amorphous GaZnO_x (Ga/Zn = 5/1), Ga atom (bonded to 4 O; 3.33 Å from the defect) at an O vacancy (charge +2; the missing O was bonded to 3 Ga; nearest metals Ga at 2.0 Å, Ga at 2.1 Å, Ga at 2.7 Å, Ga at 2.9 Å and Ga at 3.3 Å) by HSE06 on r²SCAN geometries (remark: such values missed their lab check; a learned potential made the glass; includes a lasting rearrangement of the glass) → quadrupole coupling C_Q of ⁷¹Ga 17.4 MHz